* In₂V₃TiHf₂C₂ (Fmmm, No. 69): r2SCAN+SOC volume per atom 15 Å^3/atom
* Al₄Cu₄W₃Cr (I4mm, No. 107): DFT (r2SCAN) volume per atom 14 Å^3/atom
* Ti₂Zr₂GeSi (P4mm, No. 99), +1% biaxial strain parallel to (001): LAK volume per atom 19 Å^3/atom
* BiCdSr₂Sb (Cmc2₁, No. 36): hybrid DFT (HSE06) volume per atom 35 Å^3/atom